Calculated properties

FrAg3S2 in P-3m1; DFT (PBEsol); hole effective mass mh* harmonically averaged over directions: 0.553 m_e; GH: 7.49 GPa; Young's modulus (Voigt–Reuss–Hill average): 18.82 GPa; elastic modulus C11: 34.56 GPa; elastic modulus C12: 12.83 GPa
NaLiAgBi in F-43m; DFT (r2SCAN); atomic volume: 21 Å³/atom